Computed values

Within PBEsol on HSE06 geometries, Lu on Hf's site in HfO2 (Pca21) (charge +1, spin 1, about C1 symmetry, nucleus: Hf with 7 O at 2.05 to 2.21 Å, 2.16 Å from the atom with the most spin) (remark: a lower, rearranged state exists; the electron may be partly the host's own) is found to have an integrated spin magnetization in the atom's Voronoi volume of -0.011 electrons.
Within harmonic transition-state theory on RPBE//rev-vdW-DF2, the reaction TiCpCl3* → Ti(cyclo[CCHCHCHCH])Cl3* + H* on Si-terminated C54-TiSi2(111) precovered with 8.8 Si per nm² (1.36 nm² cell) (remark: the barrier may be far too high, as the top wasn't joined to the reactant; no saddle, as the path falls straight to the products; may be too fast, as any rise to the separated fragments isn't counted; the reactant is unbound in this method, so this means little) is found to have a log10 of the rate constant of the forward reaction in s⁻¹ at 200 °C of -1.2, a log10 of the rate constant of the forward reaction in s⁻¹ at 300 °C of 1.1 and a log10 of the rate constant of the forward reaction in s⁻¹ at 400 °C of 2.8.
SnO2 (P42/mnm) with I on 2.08% of the O sites (1.1×10²¹ cm⁻³) (periodic array of neutral dopants, at the undoped r2SCAN lattice, site symmetry m, no spin-orbit coupling) was studied in r²SCAN (remark: not checked against measurements; another form is close in energy, and other methods may prefer it; the Fermi level is uncertain), where its EF relative to the CB edge equals 1.296 eV.
Within LAK on r2SCAN geometries, a Ga atom (bonded to 4 O; 3.83 Å from the defect) at an O vacancy holding one H (charge +1; as H on metal; the missing O was bonded to 2 In and 2 Zn; nearest metals Zn at 2.0 Å, In at 2.1 Å, In at 2.1 Å, Ga at 3.7 Å and Ga at 3.7 Å) in a-InGaZnO (In:Ga:Zn = 5:1:6) (remark: such values missed their lab check; a learned potential made the glass; includes a lasting rearrangement of the glass) is found to have a gallium-71 quadrupolar coupling C_Q of 12.0 MHz.
B on Ga's site next to interstitial Ga in wurtzite GaN (P63mc) (charge 0, spin 1/2, about Cs symmetry, nucleus: Ga with 3 N at 1.94 to 1.95 Å and 1 B at 2.00 Å, 2.99 Å from the atom with the most spin) was studied in PBEsol on HSE06 geometries (remark: the isotropic part lacks core polarization), where its gallium-69 contact hyperfine constant equals 691 MHz and its b(⁶⁹Ga) (axial hf term, A∥ = a + 2b) equals 41.7 MHz.
A Zn atom (neighbours O at 1.88, 1.88 and 1.91 Å; nearest metal Ga at 2.75 Å; 1.91 Å from the defect) at an O vacancy (charge +1; the missing O was bonded to 2 Ga and 1 Zn; nearest metals Ga at 1.8 Å, Zn at 1.9 Å, Ga at 2.2 Å, Ga at 2.7 Å and Zn at 3.3 Å) in amorphous gallium zinc oxide with an atomic Ga:Zn ratio of 2:1 was studied in LAK on r2SCAN geometries (remark: a learned potential made the glass; this form is never the stable one in HSE06), where its site-projected s spin magnetisation (PAW sphere) equals 0.009 electrons, its p contribution to the atom's net spin in its projector augmented-wave (PAW) sphere equals 0.030 electrons and its d-projected spin population within the atomic PAW sphere equals 0.025 electrons.
Hf0.5Zr0.5O2:Y,P (3.12 and 3.12 cat%, respectively) in the monoclinic P21/c phase (zero pressure, one Hf15Zr15YPO64 SQS) was studied in DFT-LDA, where its mean strain-clamped static permittivity, electronic plus ionic equals 18.4, its smallest eigenvalue of the static εr tensor at zero strain change equals 15.5, its intermediate principal component of the static permittivity tensor (clamped) equals 19.2 and its highest principal component of the static clamped-strain permittivity equals 20.6.
Within RPBE//rev-vdW-DF2, the surface reaction Pt(CH2CHCH2)2* → Pt(CH2CHCH2)(CH2CHCH)* + H* over PtSi(011), Si-terminated, axes b < a < c, with a preadsorbed Cl density of 5.7 per nm² (periodic surface cell of 1.58 square nanometres) (remark: the layer rearranges into a higher form than its reference, and a lower one may exist; the barrier may be too low, as DFT didn't follow the whole path) is found to have a transition-state energy relative to the gas-phase reactant of 3.12 eV and a transition-state energy relative to that on the clean surface, both referenced to the gas phase of 4.58 eV.
F substituting for C paired with vanadium substituting for Si in 4H-SiC (P6_3mc) (4H polytype, charge +2, spin 1, on the hexagonal site of C and the quasi-cubic site of Si, about C1 symmetry, nucleus: Si with 4 C at 1.85 to 1.91 Å, 3.1 Å from the atom with the most spin, mean of 2 alike) was studied in r2SCAN on HSE06 geometries, where its integrated spin magnetization in the atom's Voronoi volume equals 0.009 electrons.
WO2Cl2* → WO2Cl* + Cl* on O-precovered, Si-terminated tetragonal WSi2(112) (12.1 O/nm²) (periodic surface cell of 1.24 square nanometres) was studied in optB88-vdW//rev-vdW-DF2 (remark: the same calculation in rev-vdW-DF2 missed its lab check on clean surfaces' barriers; the saddle has no imaginary mode on a rigid slab; the surface itself rearranges; the layer rearranges into a higher form than its reference, and a lower one may exist; may include a further rebuilding of the surface), where its transition-state energy relative to the gas-phase reactant equals -0.13 eV and its transition-state energy relative to that on the clean surface, both referenced to the gas phase equals 2.10 eV.
An In atom (neighbours O at 2.11, 2.17, 2.20 and 2.26 Å; H at 1.92 Å; nearest metal In at 3.16 Å; 1.92 Å from the defect) at interstitial H (charge -1; as H on metal; nearest metals In at 1.9 Å, In at 2.0 Å, Zn at 2.5 Å, In at 3.0 Å and In at 3.6 Å) in a-InGaZnO (In:Ga:Zn = 10:1:1) was studied in LAK ΔSCF on r2SCAN geometries (remark: not checked against measurements; a learned potential made the glass; usually not the lowest form at this charge; without the cell's charged background, about 0.2 eV higher per unit of positive charge), where its XPS chemical shift ΔEb of the In 3d level relative to its mean in the defect-free film equals 0.26 eV.
Within r2SCAN ΔSCF, a Ga atom (with a share of the trapped electrons; neighbours O at 1.83, 1.90 and 1.91 Å; nearest metal Ga at 2.48 Å; 1.43 Å from the defect) at an O vacancy (charge 0; the missing O was bonded to 3 Ga; nearest metals Ga at 1.4 Å, Ga at 1.7 Å, Ga at 2.4 Å, Zn at 3.4 Å and Zn at 3.7 Å) in amorphous gallium zinc oxide with an atomic Ga:Zn ratio of 1:2 (remark: not checked against measurements; a learned potential made the glass; includes a lasting rearrangement of the glass) is found to have a XPS chemical shift ΔEb of the Ga 2p level relative to its mean in the defect-free film of -0.15 eV.